{"compound": "ordered AgIn₀.₅Al₀.₅Se₂", "space_group": "#82", "system": "(1 0 1)-oriented surface, outermost layer Ag, subsurface Se, from the bulk band edges", "method": "hybrid DFT (HSE06)", "ionization potential (IP) [eV]": 6.01}
{"compound": "Ga1 Sc1 Sr2 Te5", "space_group": "#36", "system": "(0 1 0)-oriented surface, outermost layer a half-occupied layer of Te, subsurface Te, from the bulk band edges", "method": "hybrid DFT (HSE06)", "ionization potential (IP) [eV]": 5.77}